{"compound": "tetragonal AuAl", "space_group": "P4/nmm, tetragonal", "method": "r²SCAN", "shear elastic modulus [GPa]": 19, "tensile modulus [GPa]": 54}
{"compound": "tetragonal CsRu4GaAl2Ge", "space_group": "P4/nmm, tetragonal", "method": "r²SCAN+rVV10", "shear elastic modulus [GPa]": 41, "tensile modulus [GPa]": 100}